Simulation summary

hybrid DFT (HSE06) gives hexagonal SrZnOSe (space group P63mc) a calculated minimum direct energy gap of 3.19 eV.
DFT (r2SCAN) gives the (102) surface plane of tetragonal ordered BeGe0.5Si0.5N2 (space group I-4) (remark: may be polar) a surface energy γ of 2.7 J/m².
DFT (r2SCAN) gives tetragonal Ti8Sb (space group I4/mmm) a magnetic moment per atom of 0.0 μB/atom.
DFT (r2SCAN) predicts that the (100) surface plane of tetragonal RuCuBe2 (space group P4/mmm) has a surface energy γ of 2.7 J/m².
DFT (r2SCAN) predicts that rhombohedral KNa2GdBr6 (space group R3) has a shear elastic modulus of 7 GPa and a modulus of elasticity in tension of 18 GPa.
DFT (r2SCAN) gives monoclinic ordered Ga0.25Al0.75N (space group Cm) a volume of 11 Å³/atom.
DFT (r2SCAN) predicts that the (0001) surface plane of rhombohedral K4Au7Ge2 (space group R-3m) has a work function of 2.8 eV.
r²SCAN+rVV10 predicts that tetragonal RhPd5 (space group P4/mmm) has a shear elastic modulus of 75 GPa and a modulus of elasticity in tension of 200 GPa.